1. ordered In$_{0.2}$Ga$_{0.8}$P$_{0.2}$Sb$_{0.8}$ (R3m, no. 160), (11$\bar{2}$0) face, 8.6 Å film: r2SCAN meta-GGA mean distance to the nearest neighbour 2.582 Å, distance between the film's outermost nuclei 7.730 Å, shortest distance between two atoms 2.369 Å
2. PbZrO$_3$ (Amm2, no. 38): HSE06+BSE refractive index at 589 nm with excitons 2.588; vs experiment: PbZrO3 (Pbam): refractive index 2.2 (at 589 nm, greatest principal value)
3. Ca$_{10}$LiIn (P$\bar{1}$, no. 2): HSE06 hybrid DFT formation energy -0.1 eV/atom
4. Li$_2$PtO$_3$ (C2/m, no. 12), (010) face, 13.5 Å film: SevenNet-0+D3(BJ) (machine-learned potential) surface energy 2.3 J/m2
5. Ir$_3$Ge (I4/mcm, no. 140), neutral Ge vacancy defect, 32-atom cell, Ir-rich: DFT (PBEsol) formation energy 3.0 eV
6. Sc2PdCuAl4 (Amm2): optB86b-vdW density of states within about 0.2 eV of the Fermi level 0.327 states/eV per atom
7. AgCu3Al12 (Fmmm), Pd substituting for Cu (next to 4 Ag and 8 Al), 1 in 6: HSE06 hybrid DFT density of states within about 0.4 eV of the Fermi level 0.258 states/eV per atom
8. Sc4Ge2O (I4/mmm): MACE-MPA-0 (machine-learned potential) bulk modulus 80 GPa
9. Sc$_2$Ni$_6$Si (P$\bar{3}$m1, no. 164): PBEsol+DMFT largest lasting moment of a d shell in the paramagnet 0.053 μB, largest instantaneous moment of a d shell 0.995 μB, mass enhancement of the quasiparticles 1.284
10. In$_3$Bi$_3$Te$_5$Se (Cm, no. 8): HSE06 hybrid DFT theoretical band gap 0.5 eV
11. rhombohedral Bi$_2$Se$_3$, Sb on the Bi site, 1 in 14: r²SCAN+D3(BJ) theoretical widest gap near the Fermi level 0.625 eV, theoretical gap between filled and empty levels 0.625 eV; vs experiment: undoped Bi2Se3 (R-3m): band gap 0.3 eV (298 K)
12. B$_3$N$_2$As (P3m1, no. 156), neutral N self-interstitial, 48-atom cell: HSEsol density of states within about 0.4 eV of the Fermi level 0.038 states/eV per atom
13. PtNi$_6$Ge (P$\bar{6}$m2, no. 187): PBEsol+DMFT largest lasting moment of a d shell in the paramagnet 0.236 μB, largest instantaneous moment of a d shell 1.033 μB
14. Tl2ReBr6 (C2/m), sheet, 2 layers: HSEsol (remark: not the ground state) largest spin moment on one atom 2.206 μB
15. MoRuCoSi$_3$ (R3m, no. 160), W on the Mo site (4-fold site), 1 in 6: optB88-vdW density of states within about 0.4 eV of the Fermi level 0.360 states/eV per atom
16. LaZrGe (P4/nmm, no. 129), neutral Zr vacancy defect, 24-atom cell: r²SCAN+SOC density of states within about 0.4 eV of the Fermi level 1.084 states/eV per atom
17. MnFe$_2$Ni$_2$ (P4/mmm, no. 123): MACE-MPA-0 (machine-learned potential) (remark: doubtful: it relaxed to a cell whose proportions differ from the given one's by over 8%) formation energy 0.0 eV/atom
18. Mg$_2$NbPd$_3$ (P4/mmm, no. 123), (110) face, 4.1 Å film: SG4 (remark: doubtful: it includes the strain energy of another functional's geometry) surface energy 1.7 J/m2
19. CaIr2Zn4 (I4/mmm), (101) surface, 4.1 Å film: DFT (PBEsol) theoretical band gap 0.0 eV
20. NbPt$_5$Pd$_2$ (I4/mmm, no. 139), neutral Pt vacancy defect (next to 4 Nb and 8 Pt), 32-atom cell: r2SCAN meta-GGA mean outward shift of the defect site's first shell of neighbours -0.068 Å, largest shift of a host atom 0.073 Å
21. MgGa$_2$GeO$_6$ (C2/c, no. 15), (010) face, 10.4 Å film: SevenNet-l3i5+D3(BJ) (machine-learned potential) surface energy 1.3 J/m2
22. ordered ZnSn$_{0.5}$Si$_{0.5}$As$_2$ (I$\bar{4}$2m, no. 121), (100) face, 14.2 Å film: r²SCAN+D3(BJ) ionization energy 5.3 eV
23. AuSeO$_4$ (I$\bar{4}$, no. 82): r2SCAN meta-GGA volume 15 Å³/atom
24. BaLaNi$_2$As$_2$ (P$\bar{3}$m1, no. 164), (11$\bar{2}$0) face, 8.2 Å film: DFT (PBEsol) surface energy 1.2 J/m2